{"compound": "isolated Ne⁰–Ni⁰ atom pair", "system": "lowest-energy state found, with respect to the isolated atoms", "method": "scalar-relativistic LDA", "remark": "not checked against measurements", "interaction energy (1 Å apart) [eV]": 38.21, "interaction energy (1.1 Å apart) [eV]": 22.12, "interaction energy (1.2 Å apart) [eV]": 12.55, "interaction energy (1.3 Å apart) [eV]": 6.977, "interaction energy (1.4 Å apart) [eV]": 3.811, "interaction energy (1.5 Å apart) [eV]": 2.062}
{"compound": "isolated Fe⁰–Sr⁰ atom pair", "system": "lowest-energy state found, with respect to the isolated atoms", "method": "scalar-relativistic Hartree-Fock", "remark": "not checked against measurements", "interaction energy (0.25 Å apart) [eV]": 10134.5, "interaction energy (0.3 Å apart) [eV]": 6727.1, "interaction energy (0.35 Å apart) [eV]": 4459.1, "interaction energy (0.4 Å apart) [eV]": 3074.5, "interaction energy (0.45 Å apart) [eV]": 2209.9, "interaction energy (0.5 Å apart) [eV]": 1624.1}
{"compound": "isolated Ba⁰–Hf⁰ atom pair", "system": "lowest-energy state found, with respect to the isolated atoms", "method": "scalar-relativistic PBE0", "remark": "not checked against measurements", "interaction energy (0.4 Å apart) [eV]": 8512.1, "interaction energy (0.45 Å apart) [eV]": 5871.5, "interaction energy (0.5 Å apart) [eV]": 4187.8, "interaction energy (0.6 Å apart) [eV]": 2283.9, "interaction energy (0.7 Å apart) [eV]": 1304.1, "interaction energy (0.8 Å apart) [eV]": 773.9}
{"compound": "an isolated pair of neutral Rh and Re atoms", "system": "lowest electronic state found, relative to the separate atoms", "method": "scalar-relativistic ωB97M-V", "remark": "not checked against measurements", "interaction energy (0.9 Å apart) [eV]": 391.3, "interaction energy (1 Å apart) [eV]": 233.5}
{"compound": "isolated Zn⁰–Pd⁰ atom pair", "system": "lowest-energy state found, with respect to the isolated atoms", "method": "scalar-relativistic ωB97M-V", "remark": "not checked against measurements", "interaction energy (0.3 Å apart) [eV]": 8664.1, "interaction energy (0.35 Å apart) [eV]": 5811.3, "interaction energy (0.4 Å apart) [eV]": 4034.3, "interaction energy (0.45 Å apart) [eV]": 2908.3, "interaction energy (0.5 Å apart) [eV]": 2104.7, "interaction energy (0.6 Å apart) [eV]": 1098.2}
{"compound": "isolated Al⁰–Br⁰ atom pair", "system": "lowest-energy state found, with respect to the isolated atoms", "method": "scalar-relativistic ωB97M-V", "remark": "not checked against measurements", "interaction energy (1.8 Å apart) [eV]": -1.795, "interaction energy (2 Å apart) [eV]": -3.916}
{"compound": "isolated Sr⁰–Ta⁰ atom pair", "system": "lowest-energy state found, with respect to the isolated atoms", "method": "scalar-relativistic Hartree-Fock", "remark": "not checked against measurements", "interaction energy (0.35 Å apart) [eV]": 9398.2, "interaction energy (0.4 Å apart) [eV]": 6445.1, "interaction energy (0.45 Å apart) [eV]": 4547.8, "interaction energy (0.5 Å apart) [eV]": 3243.0, "interaction energy (0.6 Å apart) [eV]": 1696.0, "interaction energy (0.7 Å apart) [eV]": 962.2}
{"compound": "an isolated pair of neutral Y and Os atoms", "system": "lowest electronic state found, relative to the separate atoms", "method": "scalar-relativistic ωB97M-V", "remark": "not checked against measurements; lacks spin-orbit coupling, which matters here", "interaction energy (1.1 Å apart) [eV]": 136.2, "interaction energy (1.2 Å apart) [eV]": 82.43, "interaction energy (1.3 Å apart) [eV]": 49.01, "interaction energy (1.4 Å apart) [eV]": 28.08, "interaction energy (1.5 Å apart) [eV]": 15.06, "interaction energy (1.6 Å apart) [eV]": 7.147}
{"compound": "isolated B⁰–Na⁰ atom pair", "system": "lowest-energy state found, with respect to the isolated atoms", "method": "scalar-relativistic CCSD(T)", "remark": "not checked against measurements", "interaction energy (0.25 Å apart) [eV]": 884.9, "interaction energy (0.3 Å apart) [eV]": 628.4, "interaction energy (0.35 Å apart) [eV]": 456.6, "interaction energy (0.4 Å apart) [eV]": 332.9, "interaction energy (0.45 Å apart) [eV]": 243.9, "interaction energy (0.5 Å apart) [eV]": 180.2}
{"compound": "isolated N⁰–Fe⁰ atom pair", "system": "lowest-energy state found, with respect to the isolated atoms", "method": "scalar-relativistic Hartree-Fock", "remark": "not checked against measurements", "interaction energy (0.125 Å apart) [eV]": 8959.8, "interaction energy (0.15 Å apart) [eV]": 6514.7, "interaction energy (0.2 Å apart) [eV]": 3717.6, "interaction energy (0.25 Å apart) [eV]": 2290.3, "interaction energy (0.3 Å apart) [eV]": 1507.0, "interaction energy (0.35 Å apart) [eV]": 1046.1}
{"compound": "isolated Li⁰–S⁰ atom pair", "system": "lowest-energy state found, with respect to the isolated atoms", "method": "scalar-relativistic MP2", "remark": "not checked against measurements; less sure, as one determinant describes the pair poorly", "interaction energy (0.2 Å apart) [eV]": 1197.9}
{"compound": "an isolated pair of neutral B and Ti atoms", "system": "lowest electronic state found, relative to the separate atoms", "method": "scalar-relativistic PBE0", "remark": "not checked against measurements", "interaction energy (0.1 Å apart) [eV]": 8160.5, "interaction energy (0.125 Å apart) [eV]": 5738.4, "interaction energy (0.15 Å apart) [eV]": 4243.1, "interaction energy (0.2 Å apart) [eV]": 2522.3, "interaction energy (0.25 Å apart) [eV]": 1592.4, "interaction energy (0.3 Å apart) [eV]": 1051.3}
{"compound": "an isolated pair of neutral Fe and Ir atoms", "system": "lowest electronic state found, relative to the separate atoms", "method": "scalar-relativistic PBE0", "remark": "not checked against measurements; lacks spin-orbit coupling, which matters here", "interaction energy (1.6 Å apart) [eV]": 4.108, "interaction energy (1.8 Å apart) [eV]": -0.664, "interaction energy (2 Å apart) [eV]": -2.214}
{"compound": "isolated Sr⁰–In⁰ atom pair", "system": "lowest-energy state found, with respect to the isolated atoms", "method": "scalar-relativistic PBE0", "remark": "not checked against measurements", "interaction energy (1.3 Å apart) [eV]": 68.63, "interaction energy (1.4 Å apart) [eV]": 47.92, "interaction energy (1.5 Å apart) [eV]": 33.78, "interaction energy (1.6 Å apart) [eV]": 24.00, "interaction energy (1.8 Å apart) [eV]": 12.29, "interaction energy (2 Å apart) [eV]": 6.301}
{"compound": "an isolated pair of neutral Ne and Sr atoms", "system": "lowest electronic state found, relative to the separate atoms", "method": "scalar-relativistic r2SCAN", "remark": "not checked against measurements", "interaction energy (0.2 Å apart) [eV]": 7317.6, "interaction energy (0.25 Å apart) [eV]": 4608.8, "interaction energy (0.3 Å apart) [eV]": 3022.7, "interaction energy (0.35 Å apart) [eV]": 2059.5, "interaction energy (0.4 Å apart) [eV]": 1456.8, "interaction energy (0.45 Å apart) [eV]": 1066.6}
{"compound": "isolated O⁰–Sn⁰ atom pair", "system": "lowest-energy state found, with respect to the isolated atoms", "method": "scalar-relativistic LDA", "remark": "not checked against measurements", "interaction energy (0.5 Å apart) [eV]": 812.0, "interaction energy (0.6 Å apart) [eV]": 451.7, "interaction energy (0.7 Å apart) [eV]": 263.1, "interaction energy (0.8 Å apart) [eV]": 159.3, "interaction energy (0.9 Å apart) [eV]": 99.00, "interaction energy (1 Å apart) [eV]": 61.32}